First-principles data

A C atom (bonded to 3 H and N; one of 6 alike) of intact adsorbed SiH(NMe2)3 on Al$_2$O$_3$ (amorphous, 7.2 surface OH per nm²) (coverage = 0.90/nm2) was studied in r2SCAN ΔSCF on r2SCAN+rVV10 geometries (remark: not checked against measurements; one small patch, and a learned potential made the glass; the surface is metastable, as it has a lower form), where its C 1s core-level shift relative to C bonded to 3 H and N in gas-phase SiH(NMe2)3 equals 0.16 eV, its C 1s core-level shift in the initial-state approximation, referenced to C bonded to 3 H and N in gaseous HSi(NMe2)3 equals 1.07 eV and its final-state (screening) part of the C 1s shift (relative to C bonded to 3 H and N in gaseous SiH(NMe2)3) equals -0.91 eV.
an adsorbed ruthenium cluster of 3 atoms on clean GaN(10$\bar{1}$0) (lowest-energy 2D structure, lying flat) was studied in r2SCAN+rVV10 (remark: the flat form isn't level), where its min. d(Ru–Ru), intracluster equals 2.31 Å, its shortest adsorbate–N(surface) distance equals 2.11 Å, its net Bader charge of the cluster equals 0.40 e, its Hirshfeld net spin population N↑ − N↓ of the cluster equals 5.9 μ_B and its cluster–substrate binding energy excluding the relaxation of the detached cluster (positive = bound) equals 5.89 eV.
Within DFT (PBEsol), Pd$_5$CdP [No. 123] (r2SCAN lattice parameters and atomic positions) is found to have a product of bulk resistivity and electron mean free path for current along a, with constant mean free path of 17.3 ×10⁻¹⁶ Ω m², a (ρ₀λ)_c, constant mean free path of 12.5 ×10⁻¹⁶ Ω m² and a ρλ (constant λ, from direction-averaged σ) of 15.4 ×10⁻¹⁶ Ω m².
Within RPBE, O$_\text{i}$ migration in fluorite-type cobalt disilicide [No. 225] (path: the lowest for long-range travel) (remark: not checked against measurements) is found to have a lowest principal value of the migration dipole tensor, P$_{saddle}$ − ⟨P$_{ground}$⟩ with the ground state averaged over its orientations (positive when it dilates the lattice) of -3.9 eV, an intermediate principal component of the activation elastic dipole, saddle point minus orientation-averaged ground state (positive if it expands the crystal) of -1.6 eV and a largest principal value of the saddle-point elastic dipole tensor relative to the orientationally averaged ground-state dipole tensor (positive for lattice expansion) of 5.9 eV.
Within rev-vdW-DF2, splitting of chemisorbed COH into adsorbed OH and adsorbed C on C54-TiSi$_2$(111) terminated by Si (remark: this method missed its lab check) is found to have a forward activation barrier from the adsorbed reactant of 0.24 eV.
Within RPBE//rev-vdW-DF2, BCl$_3$_ads on iridium (111) (remark: the same calculation in rev-vdW-DF2 missed its lab check) is found to have an E$_{ads}$ (negative if bound) of 0.02 eV and a formation energy E$_f$ with respect to gaseous HCl, BH$_3$ and H$_2$ of -2.11 eV.
Within B2GP-PLYP-D3(BJ)//ωB97X-D3(BJ), gaseous HfCpF3 (name: (cyclopentadienyl)trifluorohafnium) (remark: not checked against measurements) is found to have a vertical ionisation energy (VIE) of 9.90 eV and an adiabatic IE of 9.37 eV.
Within ωB97M-V/C-PCM//B3LYP-D4, the aqueous cleavage of the Si-N bond of SiH2(NH2)-NHSiH3 (a cluster model of hydrogen-rich nitride or polysilazane) by water (helped by H3PO4) (3 further explicit waters, etchant at 1 mol/L, associative path) (remark: this method missed its lab check) is found to have a Gibbs energy of the third reaction intermediate (adduct) minus the summed Gibbs energies of the individual reactants at 25 °C of -15.9 kJ mol⁻¹, a G$_{rel}$ of the 4th intermediate (adduct, 25 °C, separated reactants as reference) of -27.6 kJ mol⁻¹, a relative free energy ΔG of the Si–O bond-breaking transition state TS5 at 25 °C (separated reactants taken as zero) of -3.4 kJ mol⁻¹, a relative Gibbs energy of intermediate 5 (adduct, 25 °C, separated reactants = 0) of -24.5 kJ mol⁻¹ and a ΔG(separated reactants → product complex) at 25 °C of -39.2 kJ mol⁻¹.